Simulation summary

## LiSr2Fe2N3 (C2/c, no. 15), In_Fe center, 1 in 8
LDA results
net spin magnetic moment per cell: 3 μB
highest spin moment of any atom: 2.598 μB

## CuAlSe2 (P4_2/m, no. 84), Cd_Cu center, 1 in 8
r2SCAN+D3(BJ)-ATM results
net spin magnetic moment per cell: 1 μB
highest spin moment of any atom: 0.281 μB

## Ga7P6Sb (R3m, no. 160), neutral V_P center (site 4 of 6), 42-atom cell
PBEsol results
remark: doubtful
net spin magnetic moment per cell: 0.001 μB
highest spin moment of any atom: 0.000 μB

## NaFeSe2O8 (C2/m)
PBE0 results
net spin magnetic moment per cell: 15 μB
highest spin moment of any atom: 4.191 μB

## M-YTaO4 (C2/c), Cr substituting for Y, 1 in 4
PBEsol+SOC results
net spin magnetic moment per cell: 2.999 μB
highest spin moment of any atom: 2.782 μB
largest orbital moment magnitude on any atom: 0.054 μB

## 8H-SiC, O_C center (site 3 of 4), 3.12% O
SCAN+rVV10 results
net spin magnetic moment per cell: 0.000 μB
highest spin moment of any atom: 0.000 μB

## Rb2CaBr4 (C2/m, no. 12), Te_Br center (next to 2 Ca), 1 in 20
WC results
net spin magnetic moment per cell: 1 μB
highest spin moment of any atom: 0.822 μB

## BaPb2S3 (P-3m1, no. 164), P_S center (next to 3 Ba and 3 Pb), 16.7% P
r²SCAN results
remark: doubtful: the moment doesn't fit the electron count, so bands are partly filled on this k-mesh
net spin magnetic moment per cell: 0.755 μB
highest spin moment of any atom: 0.257 μB

## Be3CdZn3S7 (R3m, no. 160), neutral Li_i center, 42-atom cell
HSE06 results
remark: doubtful
net spin magnetic moment per cell: 0.000 μB
highest spin moment of any atom: 0.000 μB

## Li4CuCl5 (R3m), Hg substituting for Li (site 3 of 4), 1 in 16
BEEF-vdW results
remark: doubtful: the moment doesn't fit the electron count, so bands are partly filled on this k-mesh
net spin magnetic moment per cell: 0.778 μB
highest spin moment of any atom: 0.182 μB

## NaInSe2 (R-3m, no. 166), Pb_In center, 1 in 7
r²SCAN results
net spin magnetic moment per cell: 0.998 μB
highest spin moment of any atom: 0.139 μB

## CuSiO3 (Pmma, no. 51), Nb_Si center, 25% Nb
PBEsol results
remark: not the ground state
net spin magnetic moment per cell: 3 μB
highest spin moment of any atom: 0.537 μB